{"compound": "Cu2ZrSb2O4Se2", "space_group": "No. 139", "system": "antimony-121 Mössbauer spectra", "method": "DFT-r2SCAN", "antimony isomer shift referenced to InSb [mm/s]": -7.97, "Sb quadrupole interaction eQV_zz [mm/s]": 3.28, "principal EFG component Vzz at the Sb site [×10²¹ V/m²]": -7.49, "asymmetry parameter η of the Sb EFG tensor": 0.00}
{"compound": "Y3SbS2", "space_group": "No. 164", "system": "antimony-121 Mössbauer spectra", "method": "DFT-r2SCAN", "antimony isomer shift referenced to InSb [mm/s]": 1.58, "Sb quadrupole interaction eQV_zz [mm/s]": -1.13, "principal EFG component Vzz at the Sb site [×10²¹ V/m²]": 2.58, "asymmetry parameter η of the Sb EFG tensor": 0.00}
{"compound": "Y5Cu4Ag", "space_group": "No. 123", "method": "DFT-r2SCAN", "elastic modulus c11 [GPa]": 121, "elastic modulus c12 [GPa]": 49.4, "elastic modulus c13 [GPa]": 51.8, "elastic modulus c33 [GPa]": 120, "elastic modulus c44 [GPa]": 36.3, "elastic modulus c66 [GPa]": 36.1}
{"compound": "CsMoO2(PO4)", "space_group": "No. 70", "method": "DFT-r2SCAN", "2p-projected electron count per O site in the occupied bands": 4.9, "centre of gravity of the occupied O 2p states with respect to the top of the valence band [eV]": -2.49}
{"compound": "RbNaSnO3", "space_group": "C2/c", "method": "r²SCAN+SOC", "magnitude of the valence-band spin splitting [meV]": 0.00, "spin-splitting parameter α of the valence band [eV Å]": 0.00, "conduction-band spin splitting [meV]": 0.00, "linear spin-splitting coefficient of the conduction band [eV Å]": 0.00}
{"compound": "Ba2PdCuAl4", "space_group": "No. 38", "method": "DFT-r2SCAN", "Re(ε) at 633 nm": -0.86, "optical dielectric constant (imaginary part, 633 nm)": 11}
{"compound": "C14H8ClCuN5O4", "space_group": "No. 9", "method": "r²SCAN+rVV10", "average partial charge on copper by Bader partitioning [e]": 1.23, "average partial charge on carbon by Bader partitioning [e]": 0.41, "average partial charge on oxygen by Bader partitioning [e]": -1.06, "average partial charge on nitrogen by Bader partitioning [e]": -1.40, "average partial charge on hydrogen by Bader partitioning [e]": 0.12, "average partial charge on chlorine by Bader partitioning [e]": 3.30}
{"compound": "Hf2NiPdCu2In2", "space_group": "P-4m2", "method": "DFT-r2SCAN", "volume per atom [Å³ per atom]": 16.2}